Within hybrid DFT (HSE06), a MgLa₂IrO₆(010) slab (P2₁/c) (11.2 Å thin film) is found to have a net magnetic moment μ of 0.10 μB per atom.
Within DFT-PBEsol, Pt₃Ni₂Al (Cmmm) is found to have a net magnetic moment μ of 0.19 μB per atom.
Within DFT (r2SCAN), Ba₃Zn₂NiO₆ (C2) is found to have a net magnetic moment μ of 0.17 μB per atom.
a EuGa₂Al₂(100) slab (I4/mmm) (4.2 Å thin film) was studied in DFT (r2SCAN), where its net magnetic moment μ equals 1.54 μB per atom.
The (11-20) surface of CsCrTe2 (R-3m) (8.3 Å film) was studied in r2SCAN+rVV10, where its net magnetic moment μ equals 0.75 μB per atom.
a CoPt₂(100) slab (I4/mmm) (5.4 Å thin film) was studied in DFT-PBEsol, where its net magnetic moment μ equals 0.90 μB per atom.
VGaO₃ (Cmcm) was studied in optB88-vdW (remark: not the ground state), where its net magnetic moment μ equals 0.40 μB per atom.
The (10-10) surface of CoPt2Ni3 (P-3m1) (9.1 Å film) was studied in DFT (LDA), where its net magnetic moment μ equals 0.77 μB per atom.
Within HSE03, a La₃FeC₃(010) slab (Cmcm) (10.6 Å thin film) is found to have a net magnetic moment μ of 0.28 μB per atom.
The (100) surface of UOSe (P4/nmm) (3.8 Å film) was studied in MS0, where its net magnetic moment μ equals 0.67 μB per atom.
Within DFT (r2SCAN), Fe₂Pd₃Au (P4/mmm) is found to have a net magnetic moment μ of 1.22 μB per atom.
MnAsSe4 (P-1) was studied in r2SCAN+rVV10, where its net magnetic moment μ equals 0.41 μB per atom.